Compound & Space group & System & Method & V/N [Å³ per atom] \\
\hline
TaNb3Mo4 & Pmmm & +0.8% uniaxial strain along [010] & HISS & 16.4 \\